Task: estimate the HSE06@PBE result for the (010) surface of ordered In₀.₂₅Al₀.₇₅As (Cm) (4.1-Å-thick slab).
Answer: conduction band minimum below the vacuum level 3.4 eV

Q: What does GGA-PBE give for the (11-20) surface of AlInMgO₄ (R3m) (4.9-Å-thick slab)?
A: The conduction band minimum below the vacuum level is 3.8 eV.

Task: estimate the HSE06@PBE result for the (100) surface of ordered Ga₀.₂Al₀.₈P (I-4) (13.0-Å-thick slab).
Answer: conduction band minimum below the vacuum level 4.5 eV

Q: What does RPBE give for the (11-20) surface of CuPt-ordered InSb₀.₅As₀.₅ (4.5-Å-thick slab)?
A: The conduction band minimum below the vacuum level is 3.4 eV.